NH2NH adsorbed on the (111) face of iridium with an existing adlayer of 1.2 EtCp/nm², periodic surface cell of 1.61 square nanometres by rev-vdW-DF2 (remark: this method missed its lab check on clean surfaces; the clean surface's cell may differ in width) -> change in adsorption energy from the clean surface (positive if weaker) 0.38 eV
initially bare Al(110), then modified (added O: 8.9 per nm²), recoil ejection of O from the surface, kick along the outward normal to the O atom, which has 2 O-Al bonds to the surface and is outermost, 0.90 nm² cell at 0 K by r2SCAN -> mean length of its O-Al bonds to the surface (before the kick) 1.69 Å, Bader charge of the kicked O (before the kick) -1.65 e, mean Bader charge of the Al bonded to it (before the kick) 2.36 e
interstitial H in non-crystalline In-Ti oxide of metal ratio In:Ti = 5:1, number of atoms: 155, sample index: 2, Fermi level: CBM, reference: ½H2 by r2SCAN (remark: a learned potential made the glass; not checked against measurements) -> formation energy at the most stable site (charge +1) -1.32 eV, formation energy at the most stable site (charge -1, counting only the hydride at -1) 0.84 eV, formation energy at the most stable site (charge -1, as a hydroxyl beside two trapped electrons) 0.14 eV
uncovered (111) face of In2O3 in its bixbyite form, surface O atom (bonded to 3 In, and to C of the adsorbate; 0.1 Å above the adsorbate-free surface's top heavy atom) beside intact adsorbed acetylacetone (enol), adsorption density 0.56 nm⁻² by r2SCAN ΔSCF on r2SCAN+rVV10 geometries (remark: at best metastable, as a reacted form is lower) -> core-level O 1s binding energy (from the vacuum level of the adsorbate-free surface, calibrated to one measured line) 536.05 eV, core-level O 1s binding-energy shift (relative to the substrate's own line) 1.11 eV, initial-state part of the O 1s shift (relative to the substrate's own line) 0.50 eV, final-state (screening) part of the O 1s shift (relative to the substrate's own line) 0.61 eV
TiN(111) with a complete NH monolayer at the would-be N positions, C atom (bonded to H and 2 C) of intact adsorbed hexafluoroacetylacetone (enol), adsorption density 1.08 nm⁻² by PBEsol ΔSCF on r2SCAN+rVV10 geometries (remark: its lab check passed, but had no case like this; an idealized termination; a bond of the surface opens) -> core-level C 1s binding energy (from the Fermi level, calibrated to one measured line) 284.94 eV
Be-doped BP (F-43m, 3.12% of B sites substituted, 1.3×10²¹ cm⁻³), non-SOC calculation, ordered array of neutral impurities, host at its undoped r2SCAN lattice constants by TASK on r2SCAN geometries (remark: the same calculation in HSE06 missed its lab check) -> calculated change in the band gap (undoped host with as many holes in jellium) 0.020 eV, optical effective mass (undoped host with as many holes in jellium) 0.374 m_e, unscreened plasma energy (undoped host with as many holes in jellium) 2.22 eV
Cl-terminated Si(100)-(2×1) (one Cl per dimer atom), etch step Cl2(g) → Cl (on the site's neighbour Si) + Cl (on the site's own Si), with the surface's Si-Si parted (the first reaction of Cl2 near the Si-Si back bond of (*O)(*Si)(*SiCl)SiCl; O inserted in one of its back bonds), lateral cell size: 1.18 nm² by r2SCAN+rVV10 -> zero-point correction to the activation barrier (from the adsorbed state) -0.01 eV, zero-point correction to the transition-state energy (relative to the separated reactants) 0.00 eV, zero-point correction to the adsorption energy before reaction 0.01 eV, zero-point correction to the reaction energy (from the separated reactants to the product) 0.05 eV
boron nitride (BN) [No. 216], chromium at the boron position (Cr_B), charge 0, spin 3/2, about C2v symmetry, nucleus: B with 4 N at 1.53 to 1.59 Å, 2.55 Å from the atom with the most spin, mean of 4 alike by DD-PBE0 on HSE06 geometries -> isotropic ¹¹B hyperfine coupling a 4.01 MHz, axial ¹¹B hyperfine coupling b (A∥ = a + 2b) 1.48 MHz, quadrupole coupling eQVzz/h of ¹¹B 0.36 MHz, net spin on the atom (in its Voronoi cell) 0.010 electrons
hydroxylated monoclinic HfO2(-111), with 2.3 terminal OH and 2.3 bridging OH per nm², Cl atom (in CH3Cl2Si; bonded to Si, and to Hf of the surface) of reacted SiMeCl3 (split into CH3Cl2Si (on Hf and O) and Cl (on Hf)), coverage 0.76 per nm² by r2SCAN on r2SCAN+rVV10 geometries (remark: other products may be lower) -> Bader charge of Cl (ground state) -0.76 e, Bader charge of Cl (with the core hole, counting its charge) -0.02 e, adsorbate's gain of Bader electrons with the core hole (which overstates the charge transfer) 0.16
bulk InSb (F-43m) in which 6.25% of the antimony sites are occupied by selenium (impurity density 9.0×10²⁰ cm⁻³), neutral dopant repeated periodically, cell clamped at the dopant-free r2SCAN+rVV10 lattice, SO coupling ignored by r2SCAN (remark: not checked against measurements; the doped cell's gap is inverted) -> dopant scattering potential for electrons (rms matrix element times cell volume, between states 0.96 Å⁻¹ apart and 0.72 eV from the band edge) 95 eV Å³
near-interface hydrogen interstitial in a-Al2O3/ML-MoS2, 6.5 Å deep in the amorphous Al2O3 measured from interface #1, number of bonds: 1 to O for charge +1 e, 2 to Al for charge -1 e by HSE06+D3(BJ) (remark: one site in one model; one charge is only metastable; its depth differs with its charge; this method missed its lab check) -> transition level above valence band of monolayer MoS2 (+1/-1) 2.25 eV, transition level below conduction band of monolayer MoS2 (+1/-1) -0.13 eV, transition level above valence band of amorphous Al2O3 (+1/-1) 3.08 eV, transition level below conduction band of amorphous Al2O3 (+1/-1) 2.36 eV
4H-SiC [P63mc], As on Si's site next to Sc on Si's site, 4H polytype, charge 0, on the Si site with 4 C at 1.89 to 1.90 Å and the Si site with 4 C at 1.88 to 1.89 Å by r2SCAN -> Bader charge of Si (one atom 4.0 Å from the defect's centre) 2.73 e, Bader charge of Si (mean over 2 atoms 4.1 Å from the defect's centre) 2.74 e, Bader charge of C (one atom 4.4 Å from the defect's centre) -2.72 e, Bader charge of Si (one atom 4.6 Å from the defect's centre) 2.74 e
an O vacancy with added 2 H near the interface of amorphous La2O3 on amorphous HfO2, 0.5 Å into the amorphous HfO2 from interface 1 by HSE06 (remark: one site in one model; the passivant doesn't stay bonded at the defect; its depth differs with its charge) -> net spin moment (charge state +3) 1 μB, largest Hirshfeld spin of one atom, on Hf (charge state +3) 0.32 μB
HfSSe/SnS2 heterobilayer (HfSSe on top, ordered S-Hf-Se from the bottom) at the midpoint between the AbC AcB and AbC BaC stackings, registry given bottom first, anions in caps, strained to a shared lattice constant a by rev-vdW-DF2 (remark: not checked against measurements) -> electrostatic potential step (vacuum above minus below) 9.2 mV
the gas-phase dissociative ionization e⁻ + GeF(hmds) → Ge(hmds)⁺ + F + 2 e⁻, hmds: bis(trimethylsilyl)amido by B2GP-PLYP-D3(BJ)//ωB97X-D3(BJ) (remark: not checked against measurements) -> thermochemical threshold energy at 0 K 11.17 eV
Al2O3 on In0.5Ga0.5As(110), Ga atom (bonded to 1 F at 1.92 Å and 3 As at 2.43 to 2.57 Å; bonded to the added F; 1.4 Å into the In0.5Ga0.5As from the interface) at an As dangling bond (backed by two Ga and one In) with added F (charge -2; 1.7 Å into the In0.5Ga0.5As from the interface) in a stack by HSE06 ΔSCF (remark: atoms' shifts narrowly missed their lab check; one small model of the interface; the alloy is an ordered stand-in; the passivant doesn't stay bonded at the defect; the defect has rebonded away from its first site) -> core-level Ga 2p binding-energy shift (relative to the same atom without the defect) -1.17 eV